First-principles data

| Formula | Symmetry | System | Functional | Remark | Result |
|---|---|---|---|---|---|
| corundum (Al$_{2}$O$_{3}$) | - | substitutional Tc on the Al site, charge +2, spin 1, about C1 symmetry, nucleus: O with 3 Al at 1.91 to 2.07 Å and 1 Tc at 1.99 Å, 1.99 Å from the atom with the most spin | r²SCAN on HSE06 geometries | in a test radical the isotropic part was over 25% off the all-electron value | ¹⁷O isotropic hyperfine coupling constant -3.40 MHz; anisotropic part b of the ¹⁷O hyperfine interaction (A∥ = a$_{iso}$ + 2b) -3.44 MHz |
| baddeleyite-type HfO$_{2}$ | - | substitutional Rh on the Hf site, charge +1, spin 1, about C1 symmetry, nucleus: O with 1 Rh at 1.90 Å and 2 Hf at 2.12 Å, 1.9 Å from the atom with the most spin | r²SCAN on HSE06 geometries | in a test radical the isotropic part was over 25% off the all-electron value | ¹⁷O isotropic hyperfine coupling constant -9.06 MHz; anisotropic part b of the ¹⁷O hyperfine interaction (A∥ = a$_{iso}$ + 2b) -10.5 MHz |
| monoclinic ZrO2 | P21/c | N on O's site next to N on O's site, charge +3, spin 1/2, on the O site with 3 Zr at a mean 2.09 Å and the O site with 3 Zr at a mean 2.09 Å, about C1 symmetry, nucleus: O with 4 Zr at 2.15 to 2.26 Å, 2.63 Å from the atom with the most spin | DD-PBE0 on HSE06 geometries | - | ¹⁷O isotropic hyperfine coupling constant -2.63 MHz; anisotropic part b of the ¹⁷O hyperfine interaction (A∥ = a$_{iso}$ + 2b) -1.22 MHz; eQV_zz/h at the ¹⁷O nucleus -0.90 MHz; Voronoi spin population of the atom 0.009 electrons |
| HfZrO$_{4}$ | Pc, No. 7 | substitutional C on the O site adjacent to substitutional Ga on the Hf site, polar orthorhombic phase, Hf and Zr in alternate (001) planes, charge 0, spin 1/2, on the O site with 2 Hf and 1 Zr at a mean 2.11 Å, about C1 symmetry, nucleus: O with 1 Ga at 1.95 Å and 2 Zr at 2.02 to 2.10 Å, 2.96 Å from the atom with the most spin | PBEsol on HSE06 geometries | this charge is never the stable one | ¹⁷O isotropic hyperfine coupling constant -7.59 MHz; anisotropic part b of the ¹⁷O hyperfine interaction (A∥ = a$_{iso}$ + 2b) -2.86 MHz; Voronoi spin population of the atom 0.020 electrons |